DFT results

OH-terminated α-cristobalite SiO2(101) bearing 4.9 single Si–OH groups per square nanometer, C atom (bonded to 3 H and Al; C-Al 1.94 Å) of intact adsorbed AlMe2Cl, 0.61 nm⁻² coverage by PBEsol ΔSCF on r²SCAN+rVV10 geometries (remark: not checked against measurements) -> C 1s core-level shift with respect to C bound to 3 H and Al in gaseous dimethylaluminum chloride -1.14 eV
clean (110) surface of molybdenum, C atom (in C2H5; bonded to 2 H and C, and to 3 Mo of the surface; one of 2 alike) of the adsorbed product of the step ZnEt* → Zn* + Et* (earlier: ZnEt2 dissociates at its bond to Et), 0.89 nm⁻² coverage by r²SCAN ΔSCF on r²SCAN+rVV10 geometries (remark: not checked against measurements; the product may have lower forms) -> C 1s BE shift referenced to C with 3 H and one C as bonded neighbours in diethyl zinc vapour, after addition of the adsorbate-free substrate's work function -1.12 eV, initial-state part of the C 1s shift (relative to C bonded to 3 H and C in gaseous ZnEt2, after adding the adsorbate-free surface's work function) 2.42 eV, final-state (screening) part of the C 1s shift (relative to C bonded to 3 H and C in gaseous ZnEt2, after adding the adsorbate-free surface's work function) -3.54 eV
bare Ir(111), C atom (bonded to H, C and N, and to Ir of the surface; one of 2 alike) of intact adsorbed pyrrole, coverage 0.98 per nm² by r²SCAN ΔSCF on r²SCAN+rVV10 geometries (remark: not checked against measurements) -> core-level C 1s binding-energy shift (relative to C bonded to H, N and C in gaseous pyrrole, after adding the adsorbate-free surface's work function) 0.21 eV, initial-state part of the C 1s shift (relative to C bonded to H, N and C in gaseous pyrrole, after adding the adsorbate-free surface's work function) 3.17 eV, final-state (screening) part of the C 1s shift (relative to C bonded to H, N and C in gaseous pyrrole, after adding the adsorbate-free surface's work function) -2.96 eV
pristine RuAl (110) facet, C atom (in C10H8Co; bonded to 2 C and Co, and to 2 Ru of the surface; one of 2 alike) of reacted CoCp2 (split into C10H8Co (on Ru) and 2 × H (on Ru)), 1.00 nm⁻² coverage by RPBE ΔSCF on r²SCAN+rVV10 geometries (remark: not checked against measurements; other products may be lower) -> C 1s binding energy shift relative to C bonded to 4 H in gas-phase CH4, with the work function of the adsorbate-free surface added -1.81 eV
(2×2)-O_hcp/Ru(0001) at θ_O = 0.25, C atom (bonded to 3 H and N; C-N 1.45 Å; one of 3 alike) of intact adsorbed Al(NMe2)3, 0.99 nm⁻² coverage by RPBE ΔSCF on r²SCAN+rVV10 geometries (remark: not checked against measurements) -> core-level C 1s binding-energy shift (relative to C bonded to 3 H and N in gaseous Al(NMe2)3, after adding the adsorbate-free surface's work function) -0.61 eV
pristine AlN (10-10) facet, C atom (bonded to 3 H and C) of intact adsorbed EtSH, 1.08 nm⁻² coverage by PBEsol ΔSCF on r²SCAN+rVV10 geometries (remark: not checked against measurements; at best metastable, as a reacted form is lower) -> C 1s BE shift referenced to C with 3 H and one C as bonded neighbours in ethanethiol vapour -0.50 eV
α-Al2O3 (0001) (hydroxylated, bridging OH: 15.3 nm⁻²), C atom (in C2H6AlO3; bonded to 3 H and Al) of the adsorbed product of the step O-AlMe2* + O3 → O-AlMe(OOOMe)* (earlier: AlMe3 monomer binds at O-H and loses Me as CH4), 0.73 nm⁻² coverage by HSE06 ΔSCF on r²SCAN+rVV10 geometries (remark: not checked against measurements; the product may have lower forms) -> C 1s photoelectron binding-energy shift ΔEb, taking C bonded to 3 H and Al in gaseous (CH3)3Al as zero -2.28 eV
pristine TiN (100) facet, C atom (bonded to 2 H and 2 C; one of 2 alike) of intact adsorbed BuOH, 0.86 nm⁻² coverage by RPBE ΔSCF on r²SCAN+rVV10 geometries (remark: not checked against measurements; the hole is probably overscreened in this small cell) -> core-level C 1s binding-energy shift (relative to C bonded to 2 H and 2 C in gaseous BuOH, 1.52 and 1.52 Å from its heavy neighbours, after adding the adsorbate-free surface's work function) -1.34 eV